Computed values

We ran PET-OMat-S (machine-learned potential) on Rh_{Ti}[0] in hexagonal Ti3Rh2In3 in #189 (pure-element reservoirs, 24-atom supercell) and found that its formation energy is 0.87 eV.